Computed values

| Crystal | Case | Theory | Remark | Result |
|---|---|---|---|---|
| amorphous oxide with a metal composition of In:Ga:Zn = 3:2:1 | O atom (bonded to 2 In, 1 Ga and 1 Zn; to 1 In, 1 Ga and 1 Zn without the defect; 2.73 Å from the defect) at an O vacancy (charge +2; the missing O was bonded to 1 In and 2 Ga; nearest metals Ga at 1.7 Å, In at 2.4 Å, Ga at 2.9 Å, Ga at 3.0 Å and In at 3.4 Å) | LAK on r2SCAN geometries | such values missed their lab check; a learned potential made the glass; includes a lasting rearrangement of the glass; the sign means little, as η is near 1 | C_Q(¹⁷O) 4.40 MHz |
| non-crystalline Ga-Zn oxide of metal composition Ga:Zn = 5:1 | O atom (bonded to 3 Ga; 2.26 Å from the defect) at an O vacancy (charge +2; the missing O was bonded to 3 Ga; nearest metals Ga at 1.8 Å, Ga at 2.0 Å, Ga at 2.4 Å, Ga at 3.2 Å and Ga at 3.2 Å) | HSE06 on r2SCAN geometries | such values missed their lab check; a learned potential made the glass | C_Q(¹⁷O) 5.30 MHz |
| amorphous oxide with a metal composition of In:Ga:Zn = 1:3:6 | O atom (of a hydroxyl; neighbours Ga at 1.92 Å (which has 4 O), Zn at 1.98 Å (4 O); H at 0.980 Å; 0.98 Å from the defect) at interstitial H (charge -1; as a hydroxyl; nearest metals Zn at 2.4 Å, Ga at 2.4 Å, Ga at 2.6 Å, Ga at 2.8 Å and Zn at 3.1 Å) | LAK on r2SCAN geometries | such values missed their lab check; a learned potential made the glass; metals trap two of the electrons, and in HSE06 such forms are almost never as stable as charge +1 | C_Q(¹⁷O) -5.56 MHz; EFG asymmetry parameter η 0.77 |
| non-crystalline In-Zn oxide of metal composition In:Zn = 5:1 | O atom (bonded to 2 In and 2 Zn; 3.82 Å from the defect) at two interstitial H from a split H2 (charge 0; as one H on metal and a hydroxyl; the metals nearest to either H are In at 1.8 Å, Zn at 2.3 Å, In at 2.6 Å, In at 2.8 Å and In at 3.2 Å) | LAK on r2SCAN geometries | such values missed their lab check; a learned potential made the glass | C_Q(¹⁷O) 1.55 MHz |
| non-crystalline In-Ga oxide of metal composition In:Ga = 1:5 | O atom (bonded to 1 In and 2 Ga; 3.71 Å from the defect) at interstitial H (charge +1; as a hydroxyl; nearest metals Ga at 2.4 Å, Ga at 2.5 Å, Ga at 2.6 Å, In at 2.8 Å and Ga at 2.8 Å) | HSE06 on r2SCAN geometries | such values missed their lab check; a learned potential made the glass | C_Q(¹⁷O) 4.78 MHz |
| non-crystalline In-Zn oxide of metal composition In:Zn = 1:2 | O atom (bonded to 3 In and 1 Zn; to 3 In and 2 Zn without the defect; 3.27 Å from the defect) at interstitial H (charge -1; as H on metal; nearest metals Zn at 1.7 Å, In at 2.0 Å, Zn at 2.7 Å, In at 2.8 Å and Zn at 2.9 Å) | LAK on r2SCAN geometries | such values missed their lab check; a learned potential made the glass; usually not the lowest form at this charge; includes a lasting rearrangement of the glass | C_Q(¹⁷O) 2.21 MHz |
| non-crystalline Ga-Zn oxide of metal composition Ga:Zn = 2:1 | O atom (neighbours Ga at 1.82 Å (which has 4 O), Ga at 1.94 Å (4 O), Ga at 1.95 Å (4 O); 1.69 Å from the defect) at an O vacancy (charge +2; the missing O was bonded to 2 Ga and 1 Zn; nearest metals Ga at 1.9 Å, Ga at 2.1 Å, Zn at 2.5 Å, Ga at 3.4 Å and Ga at 3.5 Å) | LAK on r2SCAN geometries | such values missed their lab check; a learned potential made the glass | C_Q(¹⁷O) 6.72 MHz; EFG asymmetry parameter η 0.15 |
| amorphous In-Ga-Zn oxide (In:Ga:Zn = 1:3:2) | O atom (bonded to 1 Ga and 2 Zn; 3.75 Å from the defect) at interstitial H (charge +1; as a hydroxyl; nearest metals Ga at 2.4 Å, Zn at 2.6 Å, Ga at 2.7 Å, Ga at 2.9 Å and Zn at 3.0 Å) | DFT-r2SCAN | such values missed their lab check; a learned potential made the glass | C_Q(¹⁷O) 4.24 MHz; EFG asymmetry parameter η 0.61 |
| amorphous In-Zn oxide (In:Zn = 1:3) | O atom (bonded to 2 In and 2 Zn; 3.85 Å from the defect) at an O vacancy (charge +2; the missing O was bonded to 3 In and 1 Zn; nearest metals In at 2.0 Å, Zn at 2.3 Å, In at 2.4 Å, In at 2.7 Å and In at 3.5 Å) | HSE06 on r2SCAN geometries | such values missed their lab check; a learned potential made the glass; includes a lasting rearrangement of the glass | C_Q(¹⁷O) 1.75 MHz |
| amorphous Ga2O3 | O atom (bonded to 3 Ga; 3.61 Å from the defect) at an O vacancy holding one H (charge -1; as H on metal; the missing O was bonded to 3 Ga; nearest metals Ga at 1.6 Å, Ga at 1.9 Å, Ga at 2.1 Å, Ga at 3.2 Å and Ga at 3.4 Å) | LAK on r2SCAN geometries | such values missed their lab check; a learned potential made the glass; metals trap two of the electrons | C_Q(¹⁷O) 4.31 MHz |
| amorphous In-Ga-Zn oxide (In:Ga:Zn = 1:2:1) | O atom (bonded to 1 In and 2 Ga at 1.86 to 2.25 Å), defect-free, quenched sample 7 | HSE06 on r2SCAN geometries | such values missed their lab check; a learned potential made the glass | C_Q(¹⁷O) 5.88 MHz |
| non-crystalline Ga-Zn oxide of metal composition Ga:Zn = 1:1 | O atom (bonded to 2 Ga and 1 Zn; 2.50 Å from the defect) at an O vacancy holding one H (charge -1; as H on metal; the missing O was bonded to 1 Ga and 3 Zn; nearest metals Zn at 1.7 Å, Ga at 1.7 Å, Zn at 1.8 Å, Zn at 2.1 Å and Zn at 3.7 Å) | LAK on r2SCAN geometries | such values missed their lab check; a learned potential made the glass; it may ionize in a larger cell; metals trap two of the electrons | C_Q(¹⁷O) -5.18 MHz |
| non-crystalline In-Zn oxide of metal composition In:Zn = 2:1 | O atom (of a hydroxyl; neighbours In at 2.21 Å (which has 5 O), In at 2.25 Å (6 O), In at 2.45 Å (6 O); H at 0.975 Å; 0.98 Å from the defect) at interstitial H (charge +1; as a hydroxyl; nearest metals In at 2.6 Å, In at 2.6 Å, In at 2.6 Å, In at 2.7 Å and Zn at 2.8 Å) | LAK on r2SCAN geometries | such values missed their lab check; a learned potential made the glass; includes a lasting rearrangement of the glass | C_Q(¹⁷O) -6.72 MHz; EFG asymmetry parameter η 0.28 |
| non-crystalline In-Ga oxide of metal composition In:Ga = 1:2 | O atom (neighbours Ga at 1.80 Å (which has 4 O), In at 2.09 Å (5 O), In at 2.17 Å (6 O); 2.52 Å from the defect) at an O vacancy holding one H (charge -1; as H on metal; the missing O was bonded to 1 In and 3 Ga; nearest metals Ga at 1.4 Å, Ga at 2.0 Å, Ga at 2.3 Å, In at 3.1 Å and Ga at 3.3 Å) | LAK on r2SCAN geometries | such values missed their lab check; a learned potential made the glass; metals trap two of the electrons, and in HSE06 such forms are almost never as stable as charge +1 | C_Q(¹⁷O) 4.28 MHz; EFG asymmetry parameter η 0.68 |
| amorphous oxide with a metal composition of In:Ga:Zn = 2:3:1 | O atom (bonded to 1 In, 1 Ga and 1 Zn; 2.59 Å from the defect) at interstitial H (charge -1; as H on metal; nearest metals Ga at 1.6 Å, In at 2.0 Å, Zn at 3.0 Å, Ga at 3.1 Å and In at 3.5 Å) | HSE06 on r2SCAN geometries | such values missed their lab check; a learned potential made the glass; usually not the lowest form at this charge; includes a lasting rearrangement of the glass | C_Q(¹⁷O) 4.57 MHz |
| non-crystalline In2O3 | O atom (bonded to 4 In; 3.84 Å from the defect) at interstitial H (charge -1; as H on metal; nearest metals In at 1.8 Å, In at 2.0 Å, In at 2.9 Å, In at 3.1 Å and In at 3.1 Å) | LAK on r2SCAN geometries | such values missed their lab check; a learned potential made the glass; usually not the lowest form at this charge; includes a lasting rearrangement of the glass | C_Q(¹⁷O) 1.14 MHz |
| amorphous oxide with a metal composition of In:Ga:Zn = 4:1:1 | O atom (bonded to 2 In and 2 Ga; 3.60 Å from the defect) at an O vacancy holding two H (charge +2; as one H on metal and a hydroxyl; the missing O was bonded to 3 In and 1 Zn; nearest metals In at 2.1 Å, In at 2.3 Å, Zn at 2.3 Å, In at 2.6 Å and Ga at 3.3 Å) | LAK on r2SCAN geometries | such values missed their lab check; a learned potential made the glass | C_Q(¹⁷O) -3.56 MHz |
| non-crystalline In-Ga oxide of metal composition In:Ga = 2:1 | O atom (bonded to 2 In and 1 Ga; to 2 In and 2 Ga without the defect; 3.26 Å from the defect) at two interstitial H from a split H2 (charge 0; as one H on metal and a hydroxyl; the metals nearest to either H are In at 1.7 Å, Ga at 2.5 Å, In at 2.7 Å, In at 2.8 Å and In at 3.0 Å) | HSE06 on r2SCAN geometries | such values missed their lab check; a learned potential made the glass; the sign means little, as η is near 1 | C_Q(¹⁷O) 2.89 MHz |
| non-crystalline In-Zn oxide of metal composition In:Zn = 1:1 | O atom (bonded to 4 Zn; 2.55 Å from the defect) at an O vacancy with one H 2.2 Å away (charge -1; as H on metal; the missing O was bonded to 2 In and 1 Zn; the metals nearest to the vacant site are Zn at 1.7 Å, In at 1.7 Å, In at 1.9 Å, Zn at 3.1 Å and Zn at 3.5 Å) | LAK on r2SCAN geometries | such values missed their lab check; a learned potential made the glass; it may ionize in a larger cell; metals trap two of the electrons, and in HSE06 such forms are almost never as stable as charge +1 | C_Q(¹⁷O) -1.04 MHz |
| amorphous In-Ga-Zn oxide (In:Ga:Zn = 2:1:3) | O atom (neighbours Zn at 1.93 Å (which has 4 O), Zn at 2.01 Å (3 O), Zn at 2.07 Å (4 O), In at 2.21 Å (6 O); 3.2 Å from the defect) at interstitial H (charge -1; as H on metal; nearest metals Zn at 1.7 Å, Zn at 1.9 Å, Zn at 2.5 Å, Zn at 2.8 Å and Zn at 3.1 Å) | LAK on r2SCAN geometries | such values missed their lab check; a learned potential made the glass; usually not the lowest form at this charge; includes a lasting rearrangement of the glass | C_Q(¹⁷O) 2.37 MHz; EFG asymmetry parameter η 0.64 |
| amorphous oxide with a metal composition of In:Ga:Zn = 2:1:2 | O atom (bonded to 2 In and 1 Zn; 3.43 Å from the defect) at an O vacancy with one H 3.5 Å away (charge -1; as H on metal; the missing O was bonded to 2 In and 1 Zn; the metals nearest to the vacant site are In at 1.6 Å, Zn at 1.7 Å, Zn at 1.8 Å, In at 3.6 Å and Zn at 4.0 Å) | DFT-r2SCAN | such values missed their lab check; a learned potential made the glass; metals trap two of the electrons, and in HSE06 such forms are almost never as stable as charge +1; the sign means little, as η is near 1 | C_Q(¹⁷O) -5.29 MHz; EFG asymmetry parameter η 0.95 |
| amorphous In-Zn oxide (In:Zn = 1:5) | O atom (bonded to 4 Zn; 3.78 Å from the defect) at an O vacancy holding one H (charge +1; as H on metal; the missing O was bonded to 2 In and 2 Zn; nearest metals Zn at 1.9 Å, In at 2.2 Å, In at 2.4 Å, Zn at 2.7 Å and Zn at 3.6 Å) | HSE06 on r2SCAN geometries | such values missed their lab check; a learned potential made the glass | C_Q(¹⁷O) 2.82 MHz |
| amorphous In-Ga-Zn oxide (In:Ga:Zn = 5:1:3) | O atom (bonded to 3 In and 1 Zn; 3.97 Å from the defect) at interstitial H (charge -1; as a hydroxyl; nearest metals Zn at 2.6 Å, Zn at 2.6 Å, In at 2.6 Å, In at 2.6 Å and Ga at 2.7 Å) | LAK on r2SCAN geometries | such values missed their lab check; a learned potential made the glass; metals trap two of the electrons, and in HSE06 such forms are almost never as stable as charge +1; includes a lasting rearrangement of the glass | C_Q(¹⁷O) 2.11 MHz |
| amorphous oxide with a metal composition of In:Ga:Zn = 2:1:1 | O atom (bonded to 2 In and 2 Ga; 3.64 Å from the defect) at an O vacancy holding one H (charge -1; as H on metal; the missing O was bonded to 2 In and 1 Ga; nearest metals In at 2.0 Å, In at 2.1 Å, Ga at 2.1 Å, Zn at 2.7 Å and Zn at 3.2 Å) | HSE06 on r2SCAN geometries | such values missed their lab check; a learned potential made the glass; it may ionize in a larger cell; metals trap two of the electrons, and in HSE06 such forms are almost never as stable as charge +1 | C_Q(¹⁷O) -2.84 MHz |
| non-crystalline In-Ga oxide of metal composition In:Ga = 3:1 | O atom (bonded to 4 In; 2.96 Å from the defect) at an O vacancy (charge +2; the missing O was bonded to 3 In; nearest metals In at 2.5 Å, In at 2.6 Å, In at 2.9 Å, Ga at 3.1 Å and In at 3.2 Å) | LAK on r2SCAN geometries | such values missed their lab check; a learned potential made the glass; includes a lasting rearrangement of the glass | C_Q(¹⁷O) -3.28 MHz |
| amorphous Ga-Zn oxide (Ga:Zn = 1:2) | O atom (bonded to 1 Ga and 3 Zn at 1.86 to 2.12 Å), defect-free, quenched sample 7 | DFT-r2SCAN | such values missed their lab check; a learned potential made the glass | C_Q(¹⁷O) -2.75 MHz; EFG asymmetry parameter η 0.51 |
| amorphous oxide with a metal composition of In:Ga:Zn = 5:1:6 | O atom (bonded to 4 In at 2.09 to 2.35 Å), sample 6, generated by quenching, no defect introduced | HSE06 on r2SCAN geometries | such values missed their lab check; a learned potential made the glass | C_Q(¹⁷O) 3.35 MHz |
| amorphous oxide with a metal composition of In:Ga:Zn = 3:1:1 | O atom (bonded to 4 In; 2.62 Å from the defect) at an O vacancy holding one H (charge +1; as H on metal; the missing O was bonded to 2 In and 2 Zn; nearest metals Zn at 1.5 Å, In at 2.2 Å, In at 2.3 Å, Zn at 2.3 Å and Zn at 3.4 Å) | DFT-r2SCAN | such values missed their lab check; a learned potential made the glass; the sign means little, as η is near 1 | C_Q(¹⁷O) 1.55 MHz; EFG asymmetry parameter η 0.94 |
| amorphous oxide with a metal composition of In:Ga:Zn = 1:4:1 | O atom (bonded to 2 Ga and 1 Zn; to 3 Ga without the defect; 2.88 Å from the defect) at an O vacancy holding one H (charge -1; as H on metal; the missing O was bonded to 3 Ga; nearest metals Ga at 1.5 Å, Ga at 2.1 Å, Ga at 2.4 Å, Ga at 3.7 Å and Ga at 3.8 Å) | DFT-r2SCAN | such values missed their lab check; a learned potential made the glass; metals trap two of the electrons, and in HSE06 such forms are almost never as stable as charge +1 | C_Q(¹⁷O) 4.83 MHz; EFG asymmetry parameter η 0.24 |
| amorphous In-Ga oxide (In:Ga = 1:1) | O atom (bonded to 3 In; 3.19 Å from the defect) at an O vacancy with one H 2.6 Å away (charge -1; as H on metal; the missing O was bonded to 2 In and 1 Ga; the metals nearest to the vacant site are Ga at 1.6 Å, In at 1.9 Å, In at 2.0 Å, Ga at 3.6 Å and In at 3.7 Å) | LAK on r2SCAN geometries | such values missed their lab check; a learned potential made the glass; metals trap two of the electrons, and in HSE06 such forms are almost never as stable as charge +1 | C_Q(¹⁷O) 5.64 MHz |
| amorphous oxide with a metal composition of In:Ga:Zn = 1:1:2 | O atom (neighbours Ga at 1.80 Å (which has 4 O), Ga at 1.87 Å (4 O), In at 2.13 Å (6 O); 2.96 Å from the defect) at an O vacancy holding one H (charge +1; as H on metal; the missing O was bonded to 1 Ga and 3 Zn; nearest metals Zn at 1.8 Å, Zn at 1.8 Å, Zn at 2.2 Å, Ga at 2.7 Å and Zn at 3.3 Å) | HSE06 on r2SCAN geometries | such values missed their lab check; a learned potential made the glass | C_Q(¹⁷O) 5.74 MHz; EFG asymmetry parameter η 0.44 |
| amorphous oxide with a metal composition of In:Ga:Zn = 10:1:1 | O atom (bonded to 3 In and 1 Zn; 3.96 Å from the defect) at an O vacancy (charge +2; the missing O was bonded to 4 In; nearest metals In at 2.1 Å, In at 2.2 Å, In at 2.5 Å, In at 2.7 Å and In at 3.0 Å) | LAK on r2SCAN geometries | such values missed their lab check; a learned potential made the glass; includes a lasting rearrangement of the glass | C_Q(¹⁷O) -2.43 MHz |